First-principles data

CaPtInGa in C2/m; r2SCAN; reflectivity at 450 nm: 52 %; reflectivity at 550 nm: 51 %; reflectivity at 633 nm: 55 %; reflectivity at 650 nm: 56 %
orthorhombic La2GaGe3 in Pmm2, #25; r2SCAN; reflectivity at 450 nm: 46 %; reflectivity at 550 nm: 55 %; reflectivity at 633 nm: 61 %; reflectivity at 650 nm: 62 %
orthorhombic Mo2C in Pbcn, #60; r2SCAN; reflectivity at 450 nm: 57 %; reflectivity at 550 nm: 59 %; reflectivity at 633 nm: 55 %; reflectivity at 650 nm: 55 %
HfZrSbP in P63mc; r2SCAN; reflectivity at 450 nm: 42 %; reflectivity at 550 nm: 45 %; reflectivity at 633 nm: 44 %; reflectivity at 650 nm: 45 %
stannite Cu2CdSnSe4 in I-42m, #121; r2SCAN; reflectivity at 450 nm: 25 %; reflectivity at 550 nm: 25 %; reflectivity at 633 nm: 25 %; reflectivity at 650 nm: 25 %
tetragonal SmPd2As2 in I4/mmm, #139; r2SCAN; reflectivity at 450 nm: 45 %; reflectivity at 550 nm: 47 %; reflectivity at 633 nm: 51 %; reflectivity at 650 nm: 51 %
orthorhombic Hf2AgAu in Pmma, #51; r2SCAN; reflectivity at 450 nm: 57 %; reflectivity at 550 nm: 49 %; reflectivity at 633 nm: 49 %; reflectivity at 650 nm: 50 %
orthorhombic Mg3Ga11 in Immm, #71; r2SCAN; reflectivity at 450 nm: 82 %; reflectivity at 550 nm: 82 %; reflectivity at 633 nm: 81 %; reflectivity at 650 nm: 81 %
BaPt4Ge in C2/m; r2SCAN; reflectivity at 450 nm: 51 %; reflectivity at 550 nm: 55 %; reflectivity at 633 nm: 54 %; reflectivity at 650 nm: 55 %
Ba3AuO in C2/m; r2SCAN+rVV10; reflectivity at 450 nm: 27 %; reflectivity at 550 nm: 44 %; reflectivity at 633 nm: 44 %; reflectivity at 650 nm: 45 %
BaNiAs in Pnma; r2SCAN+rVV10; reflectivity at 450 nm: 32 %; reflectivity at 550 nm: 35 %; reflectivity at 633 nm: 40 %; reflectivity at 650 nm: 41 %
hexagonal ZnIn5 in P-6m2, #187; r2SCAN; reflectivity at 450 nm: 93 %; reflectivity at 550 nm: 93 %; reflectivity at 633 nm: 93 %; reflectivity at 650 nm: 93 %
cubic Cu3ZrSe4 in P-43m, #215; r2SCAN; reflectivity at 450 nm: 26 %; reflectivity at 550 nm: 18 %; reflectivity at 633 nm: 17 %; reflectivity at 650 nm: 17 %
hexagonal Nb2FeSi3 in P6_3/mmc, #194; r2SCAN; reflectivity at 450 nm: 58 %; reflectivity at 550 nm: 51 %; reflectivity at 633 nm: 54 %; reflectivity at 650 nm: 54 %
orthorhombic V2Mn3Si in Cmmm, #65; r2SCAN; reflectivity at 450 nm: 51 %; reflectivity at 550 nm: 49 %; reflectivity at 633 nm: 51 %; reflectivity at 650 nm: 51 %
monoclinic Ca3Ni2Si4 in C2/m, #12; r2SCAN; reflectivity at 450 nm: 38 %; reflectivity at 550 nm: 50 %; reflectivity at 633 nm: 51 %; reflectivity at 650 nm: 51 %